First-principles data

1. Al$_2$AsSb in P3m1: PBE+D3(BJ) electron effective mass 0.11 electron masses
2. KCa$_4$AsO$_3$ in P$\bar{6}$m2, under biaxial strain of -1% in the (10$\bar{1}$0) plane: DFT (PBEsol) electron effective mass 0.37 electron masses
3. Sr$_2$HfTiO$_6$ in P4/mmm, under biaxial strain of -1% in the (100) plane: DFT (PBEsol) electron effective mass 0.59 electron masses
4. ScGaAl$_2$N$_4$ in Cm, -1.5% uniaxial deformation along [010]: DFT (r2SCAN) electron effective mass 0.30 electron masses
5. HfSiC$_2$ in Cm: DFT (PBEsol) (remark: doubtful: the gap is so narrow that the bands may be inverted) electron effective mass 0.29 electron masses
6. Ag$_2$LiScCl$_6$ in Fm$\bar{3}$m: AM05 electron effective mass 0.35 electron masses
7. NaLiTaNbO$_6$ in R3: PW91 electron effective mass 1.05 electron masses
8. α-NaH$_2$N in Fddd: DFT (PBEsol) electron effective mass 0.43 electron masses
9. Ca2AlTaO6 in P4/mmm: DFT (PBEsol) (remark: doubtful) electron effective mass 0.39 electron masses
10. SiO$_2$ in Pna2$_1$, +3.6% uniaxial deformation along [001]: PBE+D3(BJ) electron effective mass 0.54 electron masses; vs measured: SiO2 (amorphous): electron mass = 0.5 m_e (film, tunnelling effective mass, thermally grown thin oxide, Fowler-Nordheim tunnelling)
11. InAlO$_3$ in R32, under biaxial strain of +1% in the (0001) plane: PBE+D3(BJ) electron effective mass 0.26 electron masses
12. Bi$_2$Te$_3$ in R$\bar{3}$m, under biaxial strain of -1.5% in the (0001) plane: PBE+D3(BJ) electron effective mass 0.09 electron masses; vs measured: unstrained Bi2Te3 (tetradymite, R-3m): electron mass = 0.58 m_e (density-of-states)
13. Ti$_2$N$_2$O in Cmc2$_1$: GLLB-SC (remark: doubtful: the k-points may have missed a band edge, or a crossing of bands) electron effective mass 1.02 electron masses
14. Mg3ZnO4 in Cm: DFT (PBEsol) electron effective mass 0.31 electron masses
15. CdZn3Te4 in P3m1, +2.4% biaxial strain in the (0001) plane, other dimensions held: DFT (r2SCAN) electron effective mass 0.11 electron masses
16. antifluorite Mg$_2$Sn in Fm$\bar{3}$m, at p = 6 GPa: DFT (r2SCAN) electron effective mass 0.23 electron masses; vs measured: Mg2Sn (antifluorite, Fm-3m) at ambient pressure: electron mass = 0.37 m_e (density-of-states)
17. CdMgTe2 in P3m1: DFT (r2SCAN) electron effective mass 0.15 electron masses
18. Pb$_2$TiSnO$_6$ in Pmm2: optB88-vdW electron effective mass 0.55 electron masses
19. YGaInN$_3$ in P3m1, cell parameters taken from YScInN$_3$: r2SCAN+rVV10 electron effective mass 0.14 electron masses
20. HfZr$_3$O$_8$ in P$\bar{4}$m2, under biaxial strain of -2.4% in the (001) plane, other dimensions fixed: DFT (PBE) electron effective mass 0.93 electron masses
21. MoAsBr in R3m: DFT (PBE) electron effective mass 0.46 electron masses
22. InAlP$_2$ in P$\bar{4}$m2, -3% uniaxial deformation along [001]: DFT (PBEsol) electron effective mass 0.26 electron masses
23. MgCdZn$_2$O$_4$ in P3m1, +1.5% uniaxial deformation along [11$\bar{2}$0]: DFT (PBEsol) electron effective mass 0.14 electron masses
24. CSiO4 in F-43m: DFT (PBE) electron effective mass 0.71 electron masses